{"formula": "V_Si plus added H close to the interface between HfO₂ and Si(001)", "case": "d = 3.1 Å into Si, interface 1: upper Si(001)/HfO₂", "xc": "HISS", "remark": "one site in one model; includes a wider rearrangement of the stack; its rebonding leaves an atom further out short of a bond; the passivant doesn't stay bonded at the defect; its depth differs with its charge; not checked against measurements", "E_b vs. free H atom (E_F = E_V of Si, positive if bound) [eV]": 3.63, "binding energy relative to an isolated H atom with the Fermi level at Si midgap (positive = bound) [eV]": 2.92}
{"formula": "B on Si's site with added H near the interface of nitrided SiO2 on the polar faces of 4H-SiC", "case": "3.7 Å inside 4H-SiC at interface 1 with nitrided SiO₂ (Si face, (0001))", "xc": "DFT (r2SCAN)", "remark": "one site in one model; not checked against measurements", "E_b(H) at constant q = 0 (vs. free H atom, E_b > 0 means bound) [eV]": 3.80, "E_b(H) at constant q = -1 (vs. free H atom, E_b > 0 means bound) [eV]": 1.53, "E_bind relative to an isolated H atom (Fermi energy at the 4H-SiC VBM, positive for exothermic binding) [eV]": 3.80, "E_b vs. free H atom (E_F = E_v + E_g/2 in 4H-SiC, > 0 if bound) [eV]": 3.20, "energy gain on capture of a neutral H atom from vacuum (Fermi level at the 4H-SiC conduction-band minimum, positive if exothermic) [eV]": 1.90}